A neutral W-on-Mo antisite in tetragonal ordered W$_{0.5}$Mo$_{0.5}$O$_3$ [P4mm, no. 99] (32-site supercell, all Δμ = 0 relative to the elemental phases) was studied in PET-OMAD-S (machine-learned potential), where its formation enthalpy equals -0.90 eV.

Within PBE+D3(BJ), a neutral Ga-on-In antisite in InGaS2 [P-3m1] (under +0.75% of biaxial strain in the (0001) plane, 32-atom cell, from the pure elements) (remark: doubtful) is found to have a formation enthalpy of -0.31 eV.

A neutral Ge vacancy in SnGeSSe [R3m] (28-atom cell, from the pure elements) was studied in optB86b-vdW (remark: doubtful: it includes the strain energy of another functional's geometry), where its formation enthalpy equals 0.94 eV.

A neutral Se-on-Mo antisite (next to 6 S) in MoSSe [P-6m2] (24-atom cell, from the pure elements) was studied in PET-MAD-S 1.6+D3(BJ) (machine-learned potential), where its formation enthalpy equals 5.88 eV.